Simulation summary

Q: What does r²SCAN give for monoclinic Cu3Rh2PtNi2 (Cm, No. 8)?
A: The formation energy from the elements is 0.02 eV atom⁻¹.

Q: What does r2SCAN+D3(BJ) give for tetragonal CuScTe2 (P-4m2, No. 115)?
A: The formation energy from the elements is -0.81 eV atom⁻¹.

Q: What does r²SCAN give for monoclinic Ni2Ti3O8 (C2/m, No. 12)?
A: The formation energy from the elements is -2.63 eV atom⁻¹.

Q: What does RPA@r2SCAN give for tetragonal ScPt2Cd (P4/mmm, No. 123) (remark: doubtful: it includes the strain energy of another functional's geometry)?
A: The formation energy from the elements is -0.93 eV atom⁻¹.

Task: estimate the vdW-DF-cx result for tetragonal VRe7 (P4/mmm, No. 123) (remark: doubtful: it includes the strain energy of another functional's geometry).
Answer: formation energy from the elements 0.12 eV atom⁻¹

Q: What does r2SCAN+D3(BJ) give for rhombohedral Sb2In2Se3Te3 (R3m, No. 160)?
A: The formation energy from the elements is -0.38 eV atom⁻¹.

Task: estimate the DFT-LDA result for orthorhombic In5GaP3Sb3 (Pmm2, No. 25) (remark: doubtful: it includes the strain energy of another functional's geometry).
Answer: formation energy from the elements -0.11 eV atom⁻¹

Q: What does SevenNet-l3i5 (machine-learned potential) give for tetragonal TaAg (P4/mmm, No. 123)?
A: The formation energy from the elements is 0.34 eV atom⁻¹.

Q: What does MACE-MPA-0 (machine-learned potential) give for orthorhombic LaTaN2O (Fmmm, No. 69) (started as Fmmm)?
A: The formation energy from the elements is -2.04 eV atom⁻¹.

Q: What does r²SCAN give for La2YMn4Sn4 (Immm) (remark: not the ground state; doubtful: it includes the strain energy of another functional's geometry)?
A: The formation energy from the elements is -0.47 eV atom⁻¹.

Q: What does SOGGA give for triclinic C16H12N8S2 (P-1, No. 2) (remark: doubtful: it includes the strain energy of another functional's geometry)?
A: The formation energy from the elements is 0.06 eV atom⁻¹.

Q: What does HSE give for Fe4MnPdPt4Ni2 (P4mm)?
A: The formation energy from the elements is -0.43 eV atom⁻¹.

Task: estimate the SOGGA11 result for tetragonal V3Ir2 (P4/mmm, No. 123).
Answer: formation energy from the elements -0.45 eV atom⁻¹

Q: What does mBEEF give for trigonal Pb2In2S3Po2 (P-3m1, No. 164) (remark: doubtful: it includes the strain energy of another functional's geometry)?
A: The formation energy from the elements is -0.33 eV atom⁻¹.

Task: estimate the r²SCAN result for Ca2ZnIn2 (C2/m).
Answer: formation energy from the elements -0.48 eV atom⁻¹

Q: What does PET-MAD-S 1.6 (machine-learned potential) give for monoclinic Hg3Zn2CdSe3Te3 (Cm, No. 8)?
A: The formation energy from the elements is -0.45 eV atom⁻¹.

Task: estimate the r2SCAN+rVV10 result for Cs2MnBr4 (I4/mmm) (remark: not the ground state).
Answer: formation energy from the elements -1.92 eV atom⁻¹

Q: What does AM05 give for orthorhombic CaGa2Te4 (Cccm, No. 66)?
A: The formation energy from the elements is -0.69 eV atom⁻¹.

Q: What does MACE-MPA-0 (machine-learned potential) give for tetragonal Sn3PdNi12 (P4/mmm, No. 123)?
A: The formation energy from the elements is -0.12 eV atom⁻¹.

Task: estimate the GGA-PBEsol result for monoclinic In3GaP3Bi (Cm, No. 8).
Answer: formation energy from the elements -0.09 eV atom⁻¹

Q: What does AM05 give for K2InGaTe4 (C2) (remark: doubtful: it includes the strain energy of another functional's geometry)?
A: The formation energy from the elements is -0.68 eV atom⁻¹.

Task: estimate the MACE-MPA-0+D3(BJ) (machine-learned potential) result for monoclinic Cs2Pb2STe2 (C2/m, No. 12).
Answer: formation energy from the elements -0.70 eV atom⁻¹

Q: What does rev-vdW-DF2 give for trigonal Zr2NbSe3Te3 (P3m1, No. 156)?
A: The formation energy from the elements is -0.94 eV atom⁻¹.

Task: estimate the SOGGA result for hexagonal Ni2Cu2InSn (P-6m2, No. 187).
Answer: formation energy from the elements -0.11 eV atom⁻¹